Simulation summary

SnAgSc (P-6m2, hexagonal), (11-20)-oriented surface, 4.7 Å film by r²SCAN -> mean nearest-neighbor separation 2.923 angstrom, slab thickness between the outermost nuclei 2.689 angstrom, shortest interatomic distance 2.873 angstrom
Pt3Rh (I4/mmm, tetragonal) by r²SCAN -> near-Fermi-level density of states (DOS, window half-width ≈ 0.2 eV) 1.782 states/eV per atom, ⟨v_F⟩ 3.616 10⁵ m/s
NiNbAs (Pnma, orthorhombic), (100)-oriented surface, 12.5 Å film by TM -> near-Fermi-level density of states (DOS, window half-width ≈ 0.2 eV) 0.660 states/eV per atom
CsPbInCl6 (P312), Sn substituting for In, 25% Sn by r2SCAN+rVV10 -> total spin moment m_s of the cell 1 μB, maximum spin magnetic moment on a single atom 0.307 μB